DFT results

Calculations on Ga$_{5}$InS$_{2}$Se$_{4}$ (Cm, #8) with r2SCAN+rVV10 yield an E$_{f}$ of -0.68 eV per atom.

With r2SCAN+rVV10, we obtain for Bi4SbS7 (Cm) an E$_{f}$ of -0.34 eV per atom.

With r2SCAN meta-GGA, we obtain for rubidium orthoborate (Cmcm, #63) an E$_{f}$ of -2.04 eV per atom.

Calculations on CsS$_{2}$Sm (R$\bar{3}$m, #166) with r2SCAN meta-GGA yield an E$_{f}$ of -2.13 eV per atom.

With r2SCAN+rVV10, we obtain for BiS$_{3}$V (Pnma, #62) an E$_{f}$ of -0.84 eV per atom.

Calculations on RhTm2Ge2 (#12) with r2SCAN meta-GGA yield an E$_{f}$ of -1.04 eV per atom.

Calculations on Hf$_{2}$LuN$_{8}$Ta$_{4}$ (P2/m, #10) with r2SCAN meta-GGA yield an E$_{f}$ of -1.55 eV per atom.

Calculations on C$_{5}$TaW$_{4}$ (P6$_{3}$/mmc, #194) with r2SCAN meta-GGA yield an E$_{f}$ of -0.20 eV per atom.

Calculations on Ir$_{2}$S$_{3}$Si$_{3}$ (R$\bar{3}$, #148) with r2SCAN meta-GGA yield an E$_{f}$ of -0.74 eV per atom.

Calculations on HgSe$_{2}$Ta$_{14}$Te$_{2}$ (P$\bar{4}$m2, #115) with r2SCAN meta-GGA yield an E$_{f}$ of -0.24 eV per atom.

With r2SCAN meta-GGA, we obtain for LiPO3NH3 (R3) an E$_{f}$ of -1.54 eV per atom.

Calculations on GaGe$_{2}$SbTi$_{2}$ (Cmcm, #63) with r2SCAN meta-GGA yield an E$_{f}$ of -0.43 eV per atom.

With r2SCAN meta-GGA, we obtain for Ge$_{2}$N$_{8}$Ti$_{9}$ (P6$_{3}$/mmc, #194) an E$_{f}$ of -1.68 eV per atom.

With r2SCAN meta-GGA, we obtain for AuCo$_{2}$PtTa$_{3}$ (Cmmm, #65) an E$_{f}$ of -0.26 eV per atom.

Calculations on CuK$_{2}$O$_{32}$Sc$_{5}$Ta$_{2}$W$_{6}$ (P2, #3) with r2SCAN meta-GGA yield an E$_{f}$ of -2.81 eV per atom.

Calculations on B$_{16}$CeIn$_{9}$O$_{48}$Sc$_{6}$ (R$\bar{3}$, #148) with HSE06 hybrid DFT yield an E$_{f}$ of -2.59 eV per atom.

Calculations on MgNi$_{7}$O$_{16}$Sn$_{4}$ (R$\bar{3}$m, #166) with HSE06 hybrid DFT yield an E$_{f}$ of -1.62 eV per atom.

Calculations on HfLa$_{2}$MnO$_{6}$ (P2$_{1}$/c, #14) with r2SCAN+U yield an E$_{f}$ of -3.51 eV per atom.

Calculations on AlAsSZn (Cc, #9) with r2SCAN meta-GGA yield an E$_{f}$ of -0.78 eV per atom.

Calculations on β-MoGe2 (I4/mmm) with r2SCAN+rVV10 yield an E$_{f}$ of -0.14 eV per atom.

Calculations on Ge$_{4}$Se$_{14}$Y$_{5}$ (P$\bar{1}$, #2) with r2SCAN+rVV10 yield an E$_{f}$ of -1.25 eV per atom.

With r2SCAN+rVV10, we obtain for O$_{4}$SbSc (Pnc2, #30) an E$_{f}$ of -2.62 eV per atom.

With r2SCAN meta-GGA, we obtain for HfNiAl (P-62m) an E$_{f}$ of -0.67 eV per atom.

Calculations on AlHfLiNi (F$\bar{4}$3m, #216) with r2SCAN meta-GGA yield an E$_{f}$ of -0.50 eV per atom.